Calculated properties

When the (110) face of PtInGa (F-43m, cubic) (8.8 Å film) is calculated with PBE (remark: doubtful), the N(E) within ~0.2 eV of EF is 0.431 states/eV per atom.
We ran PBEsol on rutile tungsten dioxide and found that its N(E) within ~0.2 eV of EF is 0.249 states/eV per atom.
When the (001) surface of B33 HfNi (Cmcm) (10.0 Å film) is calculated with PBEsol, the N(E) within ~0.2 eV of EF is 0.778 states/eV per atom.
When the (110) face of OsRuB4 (Pmm2, orthorhombic) (9.7 Å film) is calculated with PBEsol, the N(E) within ~0.2 eV of EF is 0.310 states/eV per atom.
When the (101) face of LaMn2Si2 (I4/mmm, tetragonal) (11.3 Å film) is calculated with r2SCAN, the N(E) within ~0.2 eV of EF is 0.645 states/eV per atom, the spin polarization near EF is -24.47 % and the maximum site-projected spin moment is 3.216 Bohr magnetons.
When the (11-20) face of MoWN2 (P-6m2, hexagonal) (8.5 Å film) is calculated with rev-vdW-DF2, the N(E) within ~0.2 eV of EF is 0.504 states/eV per atom.
When the (0001) face of C40 vanadium disilicide (P6422, hexagonal) (8.4 Å film) is calculated with r2SCAN, the N(E) within ~0.2 eV of EF is 0.378 states/eV per atom, the spin polarization near EF is -15.81 % and the maximum site-projected spin moment is 1.352 Bohr magnetons.
When WMoSi4 (Cmmm) is calculated with PBEsol (remark: doubtful), the N(E) within ~0.2 eV of EF is 0.085 states/eV per atom.